DFT results

Calculations on the etch step (*Ge)SiI3 + H2O(g) → *GeH + SiI3(OH)(g) (H2O breaking the last Si-Ge back bond) on (111)-oriented germanium in which every top surface atom carries one H atom (1.25 nm² surface cell) with transition-state theory on r2SCAN+rVV10 (remark: this method missed its lab check on barriers) yield a log₁₀[r(1 Torr, 25 °C)/s⁻¹] for reaction from the gas phase (r per free site) of -21.9, a log₁₀[r(1 Torr, 250 °C)/s⁻¹] for reaction from the gas phase (r per free site) of -11.6, a log₁₀[r(1 Torr, 600 °C)/s⁻¹] for reaction from the gas phase (r per free site) of -5.9, a log10 of the forward rate constant (s⁻¹) at 25 °C, starting from the adsorbed reactant of -16.9 and a log10 of the forward rate constant (s⁻¹) at 250 °C, starting from the adsorbed reactant of -5.3.